PET-OMat-S (machine-learned potential) gives Lu3O (P63/mcm) (+0.8% biaxial strain in the (10-10) plane) an energy relative to the unstrained cell of 1.120 meV/atom and a mean in-plane stress, positive in tension of 1.004 GPa.
PBEsol predicts that Pd4CaO8 (R-3m) (biaxially strained by +3% in the (0001) plane) has an energy relative to the unstrained cell of 17.24 meV/atom and a mean in-plane stress, positive in tension of 6.447 GPa.
r²SCAN gives Cu4Hg2SiGeS4Se4 (P1) (-0.8% biaxial strain in the (010) plane) an energy relative to the unstrained cell of 1.244 meV/atom and a mean in-plane stress, positive in tension of -1.064 GPa.
PET-MAD-S 1.6 (machine-learned potential) predicts that Mn5Si3 (P63/mcm) (biaxially strained by +0.5% in the (0001) plane) has an energy relative to the unstrained cell of 0.884 meV/atom and a mean in-plane stress, positive in tension of 2.587 GPa.
PBEsol gives AlIn6As6P (R3m) (biaxially strained by -3% in the (0001) plane, cell otherwise fixed) an energy relative to the unstrained cell of 23.36 meV/atom and a mean in-plane stress, positive in tension of -4.902 GPa.
PET-OMat-S (machine-learned potential) gives Sn2Al2AgLiSe8 (Imm2) ([001] axis strained uniaxially by +1.5%) an energy relative to the unstrained cell of 0.487 meV/atom and a uniaxial stress, positive in tension of 0.439 GPa.
SevenNet-0 (machine-learned potential) predicts that InScY6N8 (C2/m) (biaxially strained by +2% in the (001) plane, cell otherwise fixed) has an energy relative to the unstrained cell of 12.98 meV/atom and a mean in-plane stress, positive in tension of 7.074 GPa.
TM predicts that HgTa2O6 (P42/mnm) (-3% biaxial strain in the (001) plane) has an energy relative to the unstrained cell of 16.96 meV/atom and a mean in-plane stress, positive in tension of -6.800 GPa.
r²SCAN predicts that Sr3Ga3Ge2TaO14 (P321) (biaxially strained by +2% in the (0001) plane) has an energy relative to the unstrained cell of 5.357 meV/atom and a mean in-plane stress, positive in tension of 3.066 GPa.
EAM (force field) gives CuAuPt4Co2 (P4mm) (biaxially strained by -1.5% in the (110) plane) an energy relative to the unstrained cell of 3.769 meV/atom and a mean in-plane stress, positive in tension of -3.010 GPa.
MEAM (force field) predicts that Ni5Pt7 (Pmm2) (biaxially strained by +1% in the (010) plane) has an energy relative to the unstrained cell of 2.440 meV/atom and a mean in-plane stress, positive in tension of 2.882 GPa.
PET-OMat-S (machine-learned potential) gives beta-uranium disilicide (P6/mmm) (biaxially strained by +3% in the (10-10) plane) an energy relative to the unstrained cell of 15.96 meV/atom and a mean in-plane stress, positive in tension of 4.437 GPa.
r²SCAN predicts that Al2TiO5 (Pnnm) (+2% biaxial strain in the (010) plane) (remark: doubtful: two programs disagree under PBEsol) has an energy relative to the unstrained cell of 7.739 meV/atom.
PET-MAD-S 1.6 (machine-learned potential) predicts that Al4Ti8CN3 (P-3m1) ([1-100] axis strained uniaxially by -3%) has an energy relative to the unstrained cell of 10.34 meV/atom and a uniaxial stress, positive in tension of -8.255 GPa.
Stillinger-Weber (force field) gives Cd6Hg2S7Se (P3m1) (biaxially strained by +2% in the (11-20) plane, cell otherwise fixed) an energy relative to the unstrained cell of 9.052 meV/atom and a mean in-plane stress, positive in tension of 2.772 GPa.
PET-OMAD-S+D3(BJ) (machine-learned potential) predicts that rhombohedral sulfur (R-3) (biaxially strained by +2.25% in the (0001) plane) (remark: doubtful: it relaxed to a cell whose proportions differ from the given one's by over 8%) has an energy relative to the unstrained cell of 3.159 meV/atom and a mean in-plane stress, positive in tension of 1.099 GPa.
PET-MAD-S 1.6 (machine-learned potential) gives Pd4Pt2La2B (I4/mmm) (biaxially strained by -1% in the (001) plane) an energy relative to the unstrained cell of 1.962 meV/atom and a mean in-plane stress, positive in tension of -1.822 GPa.
SevenNet-l3i5 (machine-learned potential) gives CuLaO3 (R-3c) (under uniaxial strain of -3% in the [0001] direction, other dimensions fixed) an energy relative to the unstrained cell of 8.404 meV/atom and a uniaxial stress, positive in tension of -7.837 GPa.
PBEsol predicts that MgZrF6 (P4/mmm) (+0.8% biaxial strain in the (001) plane) has an energy relative to the unstrained cell of 1.138 meV/atom and a mean in-plane stress, positive in tension of 1.920 GPa.
PET-OMat-S (machine-learned potential) predicts that SnZnCl6 (R-3) (biaxially strained by +3% in the (0001) plane, cell otherwise fixed) has an energy relative to the unstrained cell of 5.846 meV/atom and a mean in-plane stress, positive in tension of 1.173 GPa.
MACE-MPA-0 (machine-learned potential) gives In2Al2NAs3 (Pmm2) (-2% uniaxial strain along [001]) an energy relative to the unstrained cell of 1.170 meV/atom and a uniaxial stress, positive in tension of -0.815 GPa.
r²SCAN predicts that PdCo2CrN (P4/mmm) ([001] axis strained uniaxially by +1.6%) (remark: doubtful: two programs disagree under PBEsol) has an energy relative to the unstrained cell of 0.720 meV/atom and a uniaxial stress, positive in tension of 1.577 GPa.
r²SCAN predicts that Mg3S2Te (P-3m1) (under uniaxial strain of -3% in the [11-20] direction, other dimensions fixed) has an energy relative to the unstrained cell of 8.100 meV/atom and a uniaxial stress, positive in tension of -4.358 GPa.
PET-OMat-S (machine-learned potential) predicts that AgCuAu3Sn3 (P3m1) (+3% biaxial strain in the (10-10) plane) has an energy relative to the unstrained cell of 8.087 meV/atom and a mean in-plane stress, positive in tension of 1.883 GPa.
PBEsol gives hexaindium heptasulfide (In6S7) (P21/m) ([010] axis strained uniaxially by -0.8%) an energy relative to the unstrained cell of 0.352 meV/atom and a uniaxial stress, positive in tension of -0.598 GPa.
MACE-MPA-0 (machine-learned potential) predicts that SnCa2Sr4GeSe8 (C2/m) ([001]–[010] shear strain: +3.6%) has an energy relative to the unstrained cell of 5.078 meV/atom and a shear stress of 1.576 GPa.
PBEsol gives SnAl4SiTe2 (I-4) (biaxially strained by +1% in the (001) plane) an energy relative to the unstrained cell of 1.232 meV/atom and a mean in-plane stress, positive in tension of 0.727 GPa.
PBEsol gives okayamalite (Ca2B2SiO7) ([100] axis strained uniaxially by -1%) an energy relative to the unstrained cell of 0.826 meV/atom and a uniaxial stress, positive in tension of -2.556 GPa.
MACE-MPA-0 (machine-learned potential) gives RbPrSe2 (R-3m) (+2.4% biaxial strain in the (10-10) plane) an energy relative to the unstrained cell of 7.925 meV/atom and a mean in-plane stress, positive in tension of 1.497 GPa.
PET-OMAD-S (machine-learned potential) predicts that Ba3Mg6Pt3Ag2Au (Fmm2) (+1.5% biaxial strain in the (010) plane) has an energy relative to the unstrained cell of 2.550 meV/atom and a mean in-plane stress, positive in tension of 1.175 GPa.
r²SCAN+D3(BJ) predicts that CO2-III (Cmce) (+0.75% biaxial strain in the (010) plane) has an energy relative to the unstrained cell of 0.090 meV/atom and a mean in-plane stress, positive in tension of 0.135 GPa.
PET-OMat-S (machine-learned potential) predicts that TaAs2 (C2/m) (+2.25% shear strain between [010] and [001]) has an energy relative to the unstrained cell of 2.588 meV/atom and a shear stress of 2.005 GPa.